- RaSnO3 (Pm-3m): DFT-r2SCAN net magnetic moment 0.00 μB/atom
- CuBe2GaTe4 (Pc): HSE06+D3 net magnetic moment 0.00 μB/atom
- TmCuO2 (Pnnm): DFT-r2SCAN (remark: 4f moments left out) net magnetic moment 0.00 μB/atom
- PrRh4B4 (P42/nmc): DFT-r2SCAN (remark: 4f moments left out) net magnetic moment 0.00 μB/atom
- WSiO5 (P4/n): r2SCAN+U net magnetic moment 0.00 μB/atom
- FeTiN2 (P4/nmm): DFT-r2SCAN net magnetic moment 0.00 μB/atom
- ZnSiO2(OH)2 (C2): r2SCAN+D4 net magnetic moment 0.00 μB/atom
- TlGd2CuO4 (P21/m): r2SCAN+U+rVV10 net magnetic moment 0.00 μB/atom
- Sc5Ta6N12 (R-3m): DFT-PBEsol net magnetic moment 0.00 μB/atom
- Ba3Ru2O9 (R-3c): DFT-r2SCAN net magnetic moment 0.29 μB/atom
- Sc2Ti3Ge4 (Pnma): DFT-r2SCAN net magnetic moment 0.23 μB/atom
- BeGaBr3 (P21/c): DFT-r2SCAN net magnetic moment 0.00 μB/atom
- MgNiAl6Nb2V6O32 (R3): r2SCAN+rVV10 net magnetic moment 0.00 μB/atom
- ZrNb2Bi (P4/nmm): DFT-r2SCAN net magnetic moment 0.00 μB/atom
- Ta3Hg2C2 (R-3m): DFT-r2SCAN net magnetic moment 0.00 μB/atom
- Be4PoSe3 (Pmn21): r2SCAN+rVV10 net magnetic moment 0.00 μB/atom
- NdAg9Au17 (Imm2): DFT-r2SCAN (remark: 4f moments left out) net magnetic moment 0.00 μB/atom
- cubic zirconium(IV) nitride: DFT-HSE06 net magnetic moment 0.00 μB/atom
- GdSc14TiO24 (P1): DFT-r2SCAN (remark: the magnetic order is undecided) net magnetic moment 0.15 μB/atom
- YSiTe3 (P-1): DFT-r2SCAN net magnetic moment 0.00 μB/atom
- CsLiCu2Si4O12 (C2/m): r2SCAN+U net magnetic moment 0.00 μB/atom
- Mo2MnSi2 (P4/mbm): DFT-r2SCAN net magnetic moment 0.00 μB/atom
- Bi3GeVMoO12 (Cc): DFT-r2SCAN net magnetic moment 0.00 μB/atom
- RhPd3Si2 (Pmc21): DFT-r2SCAN net magnetic moment 0.00 μB/atom